First-principles data

ordered W0.5Mo0.5Se0.25S1.75 [Cm] by rev-vdW-DF2 → harmonic mean of the directional hole effective masses 0.706 m_e
PbS2O5 [P21/c] by HSE06 → computed minimum direct energy gap 5.153 eV
AlFeLa2O6 [P4/mmm], P = 20 GPa by PBEsol (remark: doubtful) → magnetic moment 0.16 μB per atom
B2NP [R3m], +2% biaxial strain in the (0001) plane, other dimensions held by PBE → lowest optical phonon frequency at Γ (imaginary shown as negative) 300.3 1/cm
VHfO4 [Pc] by SevenNet-0 (machine-learned potential) → cell volume per atom 11.6 Å^3/atom
cubic perovskite BaRuO3 [Pm-3m], +2.25% shear strain between [110] and [001] by PBE → density of states within about 0.2 eV of the Fermi energy 0.443 states/eV per atom, spin polarization near the Fermi level -5.69 %, highest spin moment of any atom 1.462 μB
PtNa2O2 [Immm], (001) biaxial strain, ε = -1.2% by PBE (remark: without LO-TO splitting) → highest optical phonon frequency at Γ 532 1/cm
ordered Cd0.25Zn0.75S [P4mm] by LDA → E_form -0.27 eV atom⁻¹